crystal, system, theory, remark, "log10 of the reaction probability per collision from the gas (300 °C, if the layer doesn't block it)"
HCOOH* → HCOO* + H* on Ru(10-15) already carrying 8.9 × 10¹⁴ CO/cm², 1.35 nm² of surface per periodic cell, harmonic transition-state theory on rev-vdW-DF2, this method missed its lab check on clean surfaces' barriers; the search may have missed a lower arrangement of the layer; any barrier to entering the layer is left out, -0.5